Calculated properties

Within r2SCAN+D3(BJ), Ta<sub>2</sub>NbC<sub>3</sub> (P-3m1, no. 164) is found to have a heat of formation of -0.7 eV atom⁻¹.

Within r2SCAN+D4, Mg<sub>2</sub>CdO<sub>3</sub> (C2/m, no. 12) (+1.5% biaxial strain in (100), no Poisson relaxation) is found to have a calculated band gap of 2.5 eV.

alpha-germanium(II) selenide (Pnma, no. 62) (under biaxial strain of -2% in the (100) plane) was studied in rVV10, where its E<sub>strained</sub> − E<sub>unstrained</sub> equals 5.945 meV per atom and its average in-plane normal stress (+ tensile, − compressive) equals -2.010 GPa.

Within r2SCAN+D3(BJ), LiAsNF (R3m, no. 160) is found to have a hole conductivity effective mass (directional harmonic mean) of 1.462 m0.

Within PET-MAD-S 1.6 (machine-learned potential), Ta<sub>4</sub>NbC<sub>5</sub> (P-6m2, no. 187) is found to have a heat of formation of -0.3 eV atom⁻¹.

Within RPBE, h-magnesium monoxide is found to have a total energy with respect to the NaCl-type structure of 52.75 meV per atom.

A nanosheet of cadmium monoxide was studied in RPBE, where its mean 2D Young's modulus equals 76.36 N/m.

Within WC, NbCo<sub>2</sub> (Fd-3m, no. 227) is found to have a total DOS at the Fermi energy of 1.480 states/eV per atom.